Computed values

| Formula | Symmetry | System | Functional | Result |
|---|---|---|---|---|
| CGeHfNb | P3̄m1 | +2.4% isotropic strain within the (112̄0) plane | PET-OMat-S (machine-learned potential) | volume 15.7 Å³ per atom |
| HfZrSi4C6 | Cm | +2% biaxial strain in the (001) plane | HSE06 | volume 12.2 Å³ per atom |
| WMo2Te6 | C2/m | -1.2% biaxial strain in the (001) plane | rVV10 | volume 26.2 Å³ per atom |
| FeGaY | P4/nmm | -2% isotropic strain within the (110) plane | PBEsol+DMFT | largest lasting moment of a d shell in the paramagnet 0.456 μB; largest instantaneous moment of a d shell 1.804 μB; mass enhancement of the quasiparticles 1.366 |